Simulation summary

crystal	case	functional	remark	excess energy of the relaxed damaged cell over the undamaged cell following a recoil of 56.3 eV [eV]	excess energy of the relaxed damaged cell over the undamaged cell following a recoil of 61.6 eV [eV]
Si3N4	PKA on the N sublattice, beta-Si3N4 lattice, 182 atoms, 0 K, site with 3 Si nearest neighbours and on no triad axis, [-0.03 -0.1 0.13 1] knock-on at 60° to an outgoing bond vector, extrapolating to pass 0.3 Å from a Si site after 3.4 Å	r²SCAN molecular dynamics	not checked against measurements	10.77	9.93